| formula | symmetry | system | method | theoretical band gap [eV] |
|---|---|---|---|---|
| YAl3O6 | R3 | - | GGA-PBEsol | 5.00 |
| Be2Zn3S4Se | I-4m2 | +1.2% shear strain between [100] and [001] | r2SCAN0 | 4.83 |
| Pt2Pd3 | I4/mmm | - | r²SCAN | 0.00 |
| Y2Sc2AlN5 | R3m | ε_[1-100] = +2%, uniaxial | HSE | 1.10 |
| Rb2NaInF6 | I4/m | biaxially strained by +2.4% in the (110) plane | HSE | 7.61 |
| AlAsGeSe | P3m1 | lattice fixed to that of AlAsSiSe | DD-RSH-CAM | 1.60 |
| Cd5SSeTe3 | R3m | +1.6% uniaxial strain along [0001], other dimensions held | DD-r2SCANH | 1.22 |
| Y2Ir2Cu | Immm | lattice fixed to that of Y2Ir2Ag | HSE | 0.00 |